compound & symmetry & system & theory & remark & result \\
\hline
ordered Mg0.5Zn0.5S0.75Te0.25 & Cmmm & fixed Mg2Cd2S3Te cell & PET-OMat-S (machine-learned potential) & without LO-TO splitting & ω_max(Γ) 249 cm-1 \\
LaPtGe3 & I4mm & - & r2SCAN-L & - & near-Fermi-level density of states (DOS, window half-width ≈ 0.2 eV) 0.269 states/eV per atom \\